First-principles data

Within r²SCAN, Ti replacing Co at the Σ5 (310) symmetric tilt boundary about [001] in fluorite-structured CoSi2 (substituting on the most open Co site, one solute atom per 0.89 nm²) (remark: not checked against measurements; it has split into two defects; the solute relaxes over 1 Å off that site) is found to have a segregation energy from its most stable form, off the lattice sites beside an empty Co site, in bulk CoSi2 (negative if bound) of -2.42 eV.